Calculated properties

## gaseous SnH2Et2, name: diethyldihydridotin
G0W0@ωB97X-D3(BJ)//ωB97X-D3(BJ) results
remark: not checked against measurements
ionization energy of occupied level 8, counted from the highest, degenerate levels grouped: 16.2 eV
ionization energy of occupied level 9, counted from the highest, degenerate levels grouped: 20.2 eV
ionization energy of occupied level 10, counted from the highest, degenerate levels grouped: 24.0 eV

## gaseous GaCl3(C2H4), name: trichloro(ethylene)gallium
G0W0@ωB97X-D3(BJ)//ωB97X-D3(BJ) results
remark: not checked against measurements
ionization energy of occupied level 8, counted from the highest, degenerate levels grouped: 17.9 eV
ionization energy of occupied level 9, counted from the highest, degenerate levels grouped: 21.1 eV
ionization energy of occupied level 10, counted from the highest, degenerate levels grouped: 24.4 eV
ionization energy of occupied level 11, counted from the highest, degenerate levels grouped: 25.2 eV
ionization energy of occupied level 12, counted from the highest, degenerate levels grouped: 26.3 eV
ionization energy of occupied level 13, counted from the highest, degenerate levels grouped: 27.7 eV

## gaseous ZnEtPh, name: ethyl(phenyl)zinc
G0W0@ωB97X-D3(BJ)//ωB97X-D3(BJ) results
remark: not checked against measurements
ionization energy of occupied level 8, counted from the highest, degenerate levels grouped: 13.3 eV
ionization energy of occupied level 9, counted from the highest, degenerate levels grouped: 14.2 eV
ionization energy of occupied level 10, counted from the highest, degenerate levels grouped: 14.3 eV
ionization energy of occupied level 11, counted from the highest, degenerate levels grouped: 14.7 eV
ionization energy of occupied level 12, counted from the highest, degenerate levels grouped: 15.1 eV
ionization energy of occupied level 13, counted from the highest, degenerate levels grouped: 16.3 eV

## gaseous Mg(NCO)2, name: bis(isocyanato)magnesium
G0W0@ωB97X-D3(BJ)//ωB97X-D3(BJ) results
remark: not checked against measurements
ionization energy of occupied level 8, counted from the highest, degenerate levels grouped: 33.4 eV

## gaseous MgH(NMe2), name: (dimethylamido)hydridomagnesium
G0W0@ωB97X-D3(BJ)//ωB97X-D3(BJ) results
remark: not checked against measurements
ionization energy of occupied level 8, counted from the highest, degenerate levels grouped: 15.5 eV
ionization energy of occupied level 9, counted from the highest, degenerate levels grouped: 19.6 eV
ionization energy of occupied level 10, counted from the highest, degenerate levels grouped: 22.5 eV
ionization energy of occupied level 11, counted from the highest, degenerate levels grouped: 26.7 eV

## gaseous Al(NEt2), name: (diethylamido)aluminium
G0W0@ωB97X-D3(BJ)//ωB97X-D3(BJ) results
remark: not checked against measurements
ionization energy of occupied level 8, counted from the highest, degenerate levels grouped: 15.4 eV
ionization energy of occupied level 9, counted from the highest, degenerate levels grouped: 16.0 eV
ionization energy of occupied level 10, counted from the highest, degenerate levels grouped: 16.2 eV
ionization energy of occupied level 11, counted from the highest, degenerate levels grouped: 19.5 eV
ionization energy of occupied level 12, counted from the highest, degenerate levels grouped: 20.3 eV
ionization energy of occupied level 13, counted from the highest, degenerate levels grouped: 23.0 eV

## gaseous InMe2I, name: iododimethylindium
G0W0@ωB97X-D3(BJ)//ωB97X-D3(BJ) results
remark: not checked against measurements
ionization energy of occupied level 8, counted from the highest, degenerate levels grouped: 22.0 eV
ionization energy of occupied level 9, counted from the highest, degenerate levels grouped: 24.7 eV

## gaseous GaCl3(thf), name: trichloro(tetrahydrofuran)gallium
G0W0@ωB97X-D3(BJ)//ωB97X-D3(BJ) results
remark: not checked against measurements
ionization energy of occupied level 8, counted from the highest, degenerate levels grouped: 13.9 eV
ionization energy of occupied level 9, counted from the highest, degenerate levels grouped: 14.0 eV
ionization energy of occupied level 10, counted from the highest, degenerate levels grouped: 15.2 eV
ionization energy of occupied level 11, counted from the highest, degenerate levels grouped: 15.7 eV
ionization energy of occupied level 12, counted from the highest, degenerate levels grouped: 16.3 eV
ionization energy of occupied level 13, counted from the highest, degenerate levels grouped: 16.4 eV